crystal & space group & method & wire-grid extinction ratio at 248 nm [dB] & wire-grid transmittance at 248 nm [%] \\
\hline
Cs2PtC2 & P-3m1 & Meep, on r2SCAN with the gap of HSE06 & 10.3 & 48 \\